DFT results

B3LYP-D4/C-PCM gives the first intermediate in the aqueous cleavage of the Sc-O bond of Sc(OH)2(H2O)-OSc(OH)2(H2O) (a cluster model of Sc2O3) by H2O2 (keeping its O-O bond) (3 further explicit waters, etchant at 1 mol/L, a path on which the metal first binds the new group; at this point: with the bond whole and a new group other than water on the metal) an interatomic distance r(Sc-O) for the bond to the departing group of 2.157 Å.